| compound | symmetry | system | theory | remark | surface energy per unit area [J m-2] |
|---|---|---|---|---|---|
| Cu3Si (111) | Pm-3m, cubic | 4.2 Å thin film | PET-MAD-S 1.6 (machine-learned potential) | - | 1.21 |
| V5CoPt4 | P4/mmm | (110) surface, 3.8 Å film | r2SCAN | - | 2.67 |
| CoCu4Pt (10-10) | P-3m1, trigonal | 6.7 Å thin film | LDA | doubtful: it includes the strain energy of another functional's geometry | 2.44 |
| Ni2Se3 (10-11) | R-3c, rhombohedral | 7.5 Å thin film | LDA | doubtful: it includes the strain energy of another functional's geometry | 0.84 |
| Ni4P2Y (001) | P42/mnm, tetragonal | 3.6 Å thin film | PBEsol | - | 1.98 |
| FeCo8 | I4/mmm | (100) surface, 3.7 Å film | MEAM (force field) | - | 2.22 |
| N3Ti4 (100) | I4/mmm, tetragonal | 10.4 Å thin film | LDA (VWN) | doubtful: it includes the strain energy of another functional's geometry | 1.94 |
| As2BaNiTi (100) | I-4m2, tetragonal | 6.0 Å thin film | PBEsol | - | 1.33 |